Computed values

A-La<sub>2</sub>O<sub>3</sub>, (01-11) facet by DFT-r2SCAN -> depth of the conduction band minimum below the vacuum level in semilocal DFT 1.04 eV, ionization potential (semilocal DFT) 5.25 eV [experimental value: La2O3 (P-3m1): electron affinity 1.9 eV]
YRuGa3 (Pm-3m), neutral Ga vacancy by DFT-r2SCAN -> change in total cell magnetization due to one vacancy 0.00 μB
monoclinic Ga<sub>3</sub>SiCN<sub>3</sub> (Pm) by r2SCAN+rVV10 -> enthalpy of formation -0.63 eV per atom
In4As3P (Pmm2), interstitial Fe by r2SCAN+rVV10, against HSE06's band edges -> distance of the deepest charge transition level from the closer band edge 0.18 eV
monoclinic PbBr<sub>4</sub> (P2<sub>1</sub>/c) by r2SCAN+rVV10 -> atomic volume 35.5 Å³ per atom
Ba2La2O5 (Pnma), (101) surface by DFT-r2SCAN -> surface energy σ 0.73 J m⁻²
tetragonal In<sub>3</sub>Ni (P4<sub>2</sub>/mnm) by r2SCAN+rVV10 -> theoretical density 8.07 g/cm3, E<sub>hull</sub> (compound itself excluded from the hull) 60 meV atom⁻¹, atomization energy per atom 3.31 eV per atom, density of states at the Fermi level 0.42 per eV per atom
monoclinic W<sub>12</sub>Sc<sub>11</sub>SbO<sub>48</sub> (P2/m) by r2SCAN+U -> theoretical density 7.01 g/cm3, E<sub>hull</sub> (compound itself excluded from the hull) 23 meV atom⁻¹
tetragonal PdMg<sub>8</sub> (I4/mmm) by r2SCAN+rVV10 -> enthalpy of formation -0.14 eV per atom
tetragonal NbAlO<sub>4</sub> (P-42<sub>1</sub>m) by DFT-r2SCAN -> magnetization M 0.00 μB/atom
hexagonal Al<sub>2</sub>Fe<sub>3</sub>Th (P6/mmm) by DFT-r2SCAN -> largest atom-resolved magnetic moment 2.60 μB, saturation magnetic polarisation J<sub>s</sub> 0.00 T, modulus of the electron spin polarization P(E<sub>F</sub>) 0.00 %, min(E<sub>non</sub>-FM) − E<sub>FM</sub> -75 meV per magnetic atom
triclinic Ni<sub>50</sub>Cr<sub>22</sub>Mo<sub>3</sub> (P1) by DFT-r2SCAN -> theoretical density 8.63 g/cm3, E<sub>hull</sub> (compound itself excluded from the hull) 21 meV atom⁻¹, atomization energy per atom 4.34 eV per atom, density of states at the Fermi level 0.85 per eV per atom